DFT results

Th3Pt4Sb4 in I-42m | r2SCAN+rVV10 | net spin moment 0.00 μB per atom
CsZnSb in P6_3/mmc | r2SCAN+rVV10 | theoretical E_P at the smallest direct gap 9.26 eV
FeSi-type MnSi | r2SCAN meta-GGA | net spin moment 1.01 μB per atom; vs measured: saturation moment per atom 0.2 μB (magnetization measurement)
TlGeCl3 in R3c | r2SCAN, of the electrons alone, at long wavelengths | refractive index n 1.912 | birefringence Δn 0.056
ScCoSi in Pnma | r2SCAN meta-GGA | volume 14.4 Å3/atom
LiAlMo2O8 in C2 | at 0 K, r2SCAN | largest linear electro-optic coefficient at constant strain 1.42 pm/V | maximum clamped electro-optic figure of merit n³r 4.5 pm/V | largest clamped electro-optic figure of merit n³r/ε with ε along the field 1.31 pm/V
BaZnSiO4 in I-4 | r2SCAN, of the electrons alone, at long wavelengths | refractive index n 1.723 | birefringence Δn 0.016
CsTlBi2S4 in P2/m | r2SCAN+rVV10 | net spin moment 0.00 μB per atom
rhombohedral BaTiO3 in R3m | HSE06, of the electrons alone, at long wavelengths | birefringence Δn 0.111 | refractive index n 2.186; vs measured: BaTiO3 (P4mm): refractive index 2.49 (at 514 nm); BaTiO3 (tetragonal, P4mm): size of the birefringence 0.055 (single crystal, at 589 nm, 298 K)
Hf6FeSb2 in P-62m | r2SCAN, from the Fermi surface | mean plasma energy ħω_p 2.86 eV
Sr3Ca2Au2O8 in Fmmm | r2SCAN meta-GGA | low-frequency dielectric constant 13.3
Sc2Pt3In in P-3m1 | r2SCAN, from the optical spectrum | intraband plasma energy ħω_p 5.66 eV